DFT results

copper (Cu) (Cmcm) / GFN1-xTB (tight binding) / ΔE (vs. I4/mmm phase) 27.93 meV/atom
Nb2O5 (P2/m) / r2SCAN+rVV10 (remark: doubtful: it includes the strain energy of another functional's geometry) / ΔE (vs. I4/mmm phase) -170.3 meV/atom
fluorite-type silicon dioxide / r2SCAN meta-GGA (remark: doubtful: it includes the strain energy of another functional's geometry) / ΔE (vs. I4/mmm phase) 1325 meV/atom
copper(II) oxide (CuO) (P6$_3$mc) / MACE-MPA-0 (machine-learned potential) (remark: doubtful: it includes the strain energy of another functional's geometry) / ΔE (vs. I4/mmm phase) -9.59 meV/atom
NaSn$_2$ (Fmmm) / LAK (remark: doubtful: it includes the strain energy of another functional's geometry) / ΔE (vs. I4/mmm phase) 43.96 meV/atom
tantalum(V) oxide (Ta$_2$O$_5$) (Pbam) / DFT (PBE) / ΔE (vs. I4/mmm phase) -55.32 meV/atom
calcium acetylide (CaC$_2$) (P$\bar{1}$), started as P-1 (form 2) / r2SCAN meta-GGA (remark: doubtful: it includes the strain energy of another functional's geometry) / ΔE (vs. I4/mmm phase) 3.33 meV/atom
vanadium(IV) oxide (VO$_2$) (Imma) / MS2 (remark: doubtful: it includes the strain energy of another functional's geometry) / ΔE (vs. I4/mmm phase) 26.96 meV/atom